Compound	System	Method	Remark	net Ru GPC at 400 °C [atoms/nm²]
thermal ALD of Ru on Ru(0001) from Ru(dmpd)2, then CH3OH	doses: 10 Pa for 2 s then 100 Pa for 10 s, with 5 s purges, dmpd: 2,4-dimethylpentadienyl	a mean-field microkinetic model on optB88-vdW//rev-vdW-DF2 (worse than guessing on published processes)	this model missed its lab check; the model has no sink for the precursor's carbon, so any that stays limits growth; no growth of Ru, with solid C favoured; that may be false, as this functional puts deposition too far uphill	0.0054